First-principles data

Y atom dissolved interstitially in amorphous Ta<sub>4</sub>N<sub>5</sub>, initial guess: largest voids, structure relaxed, mean across sites
functional: r²SCAN
remark: not checked against measurements; a learned potential made the glass; the glass settled further at some sites
E<sub>sol</sub> vs. bulk Y: -1.95 eV

TiAl3 in I4/mmm, Hf on Al's site, the lowest of the inequivalent sites, rich limits set by the pure elements or spontaneous vacancies, ignoring other compounds
functional: optB86b-vdW on r2SCAN geometries
remark: not checked against measurements
dissolution energy of Hf from bulk Hf (Ti-rich): -0.04 eV
dissolution energy of Hf from bulk Hf (Al-rich): 0.50 eV

AlTiN<sub>2</sub> in I4<sub>1</sub>/amd, point defect Mo<sub>i</sub>, alloy with ordered site occupancies
functional: optB86b-vdW on r2SCAN geometries
remark: not checked against measurements; it pushes an atom of Al off its site
impurity formation energy of Mo with μ_Mo = E<sub>bulk</sub>(Mo): 9.28 eV

an extra Ga atom in borosilicate glass with four B to 15 Si, charge +1, Fermi level at mid-gap, mean over cells' lowest sites
functional: PBEsol on r2SCAN geometries
remark: not checked against measurements; the glass is a bond-switching model
E<sub>sol</sub> vs. bulk Ga: 1.04 eV
solution energy with a gas-phase Ga atom as reference: -2.02 eV

Na atom dissolved interstitially in amorphous AlN, q = +1 e, Fermi level in mid-gap, arithmetic mean over the global-minimum sites of the cells
functional: r2SCAN+rVV10 on r2SCAN geometries
remark: not checked against measurements; a learned potential made the glass; the glass settled further in some cells
E<sub>sol</sub> vs. bulk Na: 0.02 eV
solution energy with a gas-phase Na atom as reference: -1.11 eV

amorphous HfO2, one He atom, at one cell's lowest site, centred 2.14 Å from the nearest atom of the undisturbed glass, closest contact He to O 2.25 Å
functional: r2SCAN on r2SCAN+rVV10 geometries
remark: not checked against measurements; a learned potential made the glass
solution energy E<sub>sol</sub> (gas-phase reference, negative = bound): 0.46 eV

an extra Ir atom in amorphous Ru50Ta50, relaxed from the largest voids, mean over sites
functional: PBEsol on r2SCAN geometries
remark: not checked against measurements; a learned potential made the glass
E<sub>sol</sub> vs. bulk Ir: -0.15 eV
solution energy at the saddle point of the lowest-barrier hop, relative to bulk Ir: 0.88 eV

HfN in Fm-3m, point defect Ti<sub>Hf</sub>, element-rich limits at μ<sub>i</sub> = μ<sub>i</sub>(pure element) or where a vacancy formation energy reaches zero, other compounds neglected
functional: PBEsol on r2SCAN geometries
remark: not checked against measurements
dissolution energy of Ti from bulk Ti (Hf-rich): -0.28 eV
dissolution energy of Ti from bulk Ti (N-rich): -2.17 eV